DFT (PBEsol) run on C6H14N2Te10 in P-1 finished: electron band mass = 0.48 m₀
LAK run on Al5Co2Ru3 in R-3m, under 6 GPa pressure finished: volume = 12.5 Å3/atom